DFT results

According to DFT-HSE06, a Zn-for-Al substitution in zinc-blende AlP (F4̄3m) (net charge -1 e) has a distance from Zn to P (the 4 nearest P) of 2.38 Å and a stretching force constant between Zn and P (the 4 nearest P) of 4.5 eV/Å².